Task: estimate the LDA result for KSbCuO₃ (#44).
Answer: density of states within about 0.2 eV of the Fermi level 0.196 states/eV per atom

Task: estimate the r2SCAN result for Hg₃Zn (#139).
Answer: density of states within about 0.2 eV of the Fermi level 0.295 states/eV per atom

Task: estimate the r2SCAN result for Ni₆GaSn (#187) (+3.6% biaxial strain in the (0001) plane, other dimensions held) (remark: doubtful).
Answer: density of states within about 0.2 eV of the Fermi level 0.821 states/eV per atom

Q: What does r2SCAN give for TiNbMo₄ (#10) (at 1.5 GPa)?
A: The density of states within about 0.2 eV of the Fermi level is 0.743 states/eV per atom.